Calculated properties

r2SCAN+rVV10 run on AsTeSe4 (C2/m) finished: spin polarisation of the current, negative for the minority spin = 0.00 %, root-mean-square Fermi velocity = 4.93 10⁵ m/s, lowest plasma frequency of any direction = 2.94 eV, resistivity times mean free path = 22.5 10⁻¹⁶ Ω m², resistivity times mean free path, along the best axis = 20.0 10⁻¹⁶ Ω m², resistivity times mean free path, along the worst axis = 27.1 10⁻¹⁶ Ω m²
r2SCAN+rVV10 run on PbTe3 (P4/mmm) finished: spin polarisation of the current, negative for the minority spin = 0.00 %, root-mean-square Fermi velocity = 14.39 10⁵ m/s, lowest plasma frequency of any direction = 7.27 eV, resistivity times mean free path = 13.7 10⁻¹⁶ Ω m², resistivity times mean free path, along the best axis = 13.3 10⁻¹⁶ Ω m², resistivity times mean free path, along the worst axis = 13.8 10⁻¹⁶ Ω m²